Calculated properties

1. 3C-carborundum in F-43m, No. 216, (Al_Si + C_Si) complex, 3C polytype, charge 0, spin 1/2, about Cs symmetry, nucleus: Si with 4 C at 1.86 to 1.94 Å, 1.94 Å from the atom with the most spin, mean of 2 alike: DD-PBE0 on HSE06 geometries net spin on the atom (in its Voronoi cell) 0.006 electrons
2. TiN in Fm-3m, cleavage through a sheet of S on N sites in the (100) plane, 2.79 S per nm² or 1 per 4 primitive cells of the plane, neutral cell, cut between atomic planes 2.12 Å apart, with Ti and N outermost on both sides: PBEsol on rescaled r2SCAN geometries (remark: not checked against measurements) change in the rigid work of separation per S atom (from the pure crystal's) -1.18 eV, peak traction (in rigid separation, estimated at r2SCAN's peak opening) 28.9 GPa, relative change in the peak traction (from the pure crystal's, estimated at r2SCAN's peak opening) -13.7 %
3. wurtzite GaN in P63mc, Ru on Ga's site, charge +2, spin 1/2, about Cs symmetry, nucleus: N with 1 Ru at 1.93 Å and 3 Ga at 2.02 to 2.03 Å, 1.93 Å from the atom with the most spin: DD-PBE0 on HSE06 geometries isotropic ¹⁴N hyperfine coupling a 0.51 MHz, axial ¹⁴N hyperfine coupling b (A∥ = a + 2b) 4.15 MHz, quadrupole coupling eQVzz/h of ¹⁴N 1.63 MHz, net spin on the atom (in its Voronoi cell) 0.060 electrons
4. wurtzite zinc monoxide in P6_3mc, No. 186, Pb_Zn defect, lowest formation energy configuration for each q: r2SCAN (remark: not checked against measurements) transition level above valence band (+2/+1) 0.06 eV, pressure coefficient of the transition level's height above the valence band (+2/+1) -10 meV/GPa, pressure coefficient of the transition level's depth below the conduction band (+2/+1) 20 meV/GPa
5. monoclinic hafnium(IV) oxide in P2_1/c, No. 14, (Nb_Hf + F_i) complex, lowest formation energy configuration for each q: DD-r2SCAN (remark: the supercell may bias an open shell's anisotropy; not checked against measurements) lowest principal value of the elastic dipole (positive if it expands the crystal) (charge -1, Fermi level at the valence band top) -0.9 eV, middle principal value of the elastic dipole (positive if it expands the crystal) (charge -1, Fermi level at the valence band top) 1.9 eV, highest principal value of the elastic dipole (positive if it expands the crystal) (charge -1, Fermi level at the valence band top) 5.7 eV
6. Ru(0001) with no preadsorbed species, band of the scissor of CH2 bonded to C and three Ru (2 modes per cell) at the reacting site after the step ZnEt* → Zn* + Et* (earlier: ZnEt2 dissociates at its bond to Et), cell area 1.0 nm²: PBEsol (remark: such values missed their lab check in r2SCAN+rVV10; the product may have lower forms) harmonic wavenumber (intensity-weighted mean) 1073 cm-1
7. ZrO2 (polar orthorhombic, Pca2_1) co-doped with Y on 12.5% and Si on 6.25% of cation sites, with charge-compensating vacancies on 3.12% of the O sublattice, zero stress, single Zr26Y4Si2O62 SQS, single domain, axis 1 ∥ long axis, axis 3 ∥ P (fluorite reference): PBEsol (remark: not checked against measurements) piezoelectric constant e33 -0.61 C/m², piezoelectric constant e31 0.61 C/m², piezoelectric constant e32 -0.80 C/m², piezoelectric constant e15 0.18 C/m², piezoelectric constant e24 0.92 C/m²
8. F-43m SiGe containing 7.3×10²⁰ cm⁻³ of Be_Si defects (3.12% of Si sites), periodically doped ordered alloy, neutral impurities, r2SCAN cell parameters from before doping, excluding SOC: HSE06 on r2SCAN geometries (remark: not checked against measurements) number of free holes per dopant 2, theoretical band gap of the undoped host 1.091 eV
9. amorphous 1:4:1 indium-gallium-zinc oxide, O atom (bonded to 2 Ga and 1 Zn; 2.54 Å from the defect) at an O vacancy holding one H (charge -1; as H on metal; the missing O was bonded to 2 Ga and 1 Zn; nearest metals Ga at 1.3 Å, Ga at 1.7 Å, Zn at 2.1 Å, Ga at 3.0 Å and Ga at 3.5 Å): r2SCAN (remark: not checked against measurements; a learned potential made the glass; metals trap two of the electrons, and in HSE06 such forms are almost never as stable as charge +1; without the cell's charged background, about 0.2 eV higher per unit of positive charge; with the core hole its sign may differ) initial-state O 1s binding-energy shift (relative to its element's mean in the defect-free film) -0.24 eV, initial-state O 1s binding-energy shift (relative to the same atom without the defect) 0.16 eV
10. strontium and tungsten co-doped Hf0.5Zr0.5O2, monoclinic P21/c polymorph, 3.12% and 3.12% of cation sites respectively, unstressed, disorder represented by a single Hf15Zr15SrWO64 quasirandom cell: HSE06 (remark: not checked against measurements) shortest edge of the pseudocubic cell 5.154 Å, middle edge of the pseudocubic cell 5.194 Å, longest edge of the pseudocubic cell 5.324 Å
11. surface reaction MoO(OH)Cl2_ads + H_ads → MoOCl2_ads + H2O_ads on Si-terminated Mo5Si3(110): harmonic transition-state theory on r2SCAN+rVV10//rev-vdW-DF2 (remark: the same calculation in rev-vdW-DF2 missed its lab check on barriers; close to its periodic image, so may depend on the cell's size; the barrier may be far too high, as the path may not begin at the reactant's lowest pose; only an estimate, as no saddle converged) log10 of the backward rate constant in s⁻¹ (300 °C, per site at unit coverages) 4.3
12. gold dialuminide (AuAl2) in Fm-3m, No. 225, free-standing [100] nanowire (d = 0.48 nm), 6 atoms per unit cell, composition Al4Au2, T = 300 K, transport along the wire axis: r2SCAN (remark: not checked against measurements; very sensitive to the Fermi level; another spin state competes) ballistic conductance (Fermi level shifted by -0.2 eV) 1.96 G₀, ballistic conductance (Fermi level shifted by -0.1 eV) 1.98 G₀, ballistic conductance (Fermi level shifted by +0.1 eV) 2.79 G₀, ballistic conductance (Fermi level shifted by +0.2 eV) 3.04 G₀
13. γ-InSe:Ge (R3m) with 2% of In replaced by Ge (3.4 × 10^20 cm^-3), bulk, neutral dopants in a periodic supercell, site with 3 Se and 1 In neighbors above the layer midplane (along z), pristine r2SCAN+rVV10 lattice constants, 3m site symmetry, SOC neglected: r2SCAN on r2SCAN+rVV10 geometries (remark: not checked against measurements; another form is close in energy, and other methods may prefer it; its carriers are neither clearly free nor bound) shift of the valence band edge on doping (aligned at the host's cores) -0.010 eV, spectral weight kept by the valence band edge 100 %, share of the valence band edge on Ge 0.3 %, spin splitting of the valence band edge (minority minus majority) 0.007 eV
14. wurtzite AlN in P63mc, C on N's site next to O on N's site, charge +1, spin 1/2, about C1 symmetry, nucleus: O with 4 Al at 1.93 to 1.96 Å, part of the defect, 3.13 Å from the atom with the most spin: DD-PBE0 on HSE06 geometries isotropic ¹⁷O hyperfine coupling a 1.75 MHz, axial ¹⁷O hyperfine coupling b (A∥ = a + 2b) -0.10 MHz, net spin on the atom (in its Voronoi cell) -0.002 electrons
15. SnS-type SnGeSSe monolayer with Ge and Se on top and Sn and S on the bottom, nonpolar reference, fully relaxed: r2SCAN (remark: not checked against measurements) energy relative to the polar form 131.55 meV per 4-atom cell
16. amorphous Ga2O3 (a-Ga2O3), Ga atom (neighbours O at 1.84, 1.88, 1.96, 1.96 and 2.02 Å; nearest metal Ga at 2.97 Å; 2.41 Å from the defect) at interstitial H (charge +1; as a hydroxyl; nearest metals Ga at 2.4 Å, Ga at 2.4 Å, Ga at 2.5 Å, Ga at 2.5 Å and Ga at 2.6 Å): r2SCAN (remark: not checked against measurements; a learned potential made the glass; without the cell's charged background, about 0.2 eV higher per unit of positive charge; with the core hole its sign may differ) initial-state Ga 1s binding-energy shift (relative to its element's mean in the defect-free film) 0.00 eV, initial-state Ga 1s binding-energy shift (relative to the same atom without the defect) 0.58 eV